Crystal & Space group & System & Theory & Remark & ¹⁷⁷Hf A-tensor eigenvalue of smallest magnitude [MHz] & Hafnium-177 hyperfine interaction tensor eigenvalue with the middle absolute value [MHz] & Principal component of A(¹⁷⁷Hf) with the largest absolute value [MHz] \\
\hline
monoclinic HfO2 & P21/c & F on O's site next to Y on Hf's site, charge +1, spin 1/2, on the O site with 3 Hf at a mean 2.08 Å, about C1 symmetry, nucleus: Hf with 7 O at 2.04 to 2.24 Å, 2.15 Å from the atom with the most spin & HSE06 hybrid DFT & the isotropic part lacks core polarization & -16.0 & -16.7 & -18.5 \\
HfZrO4 & Pc & W on Hf's site, polar orthorhombic phase, Hf and Zr in alternate (001) planes, charge +1, spin 1/2, about C1 symmetry, nucleus: Hf with 7 O at 2.02 to 2.26 Å, 3.79 Å from the atom with the most spin & HSE06 hybrid DFT & hardly checked against measurements for such a metal; the isotropic part lacks core polarization & 1.58 & 1.73 & 2.32 \\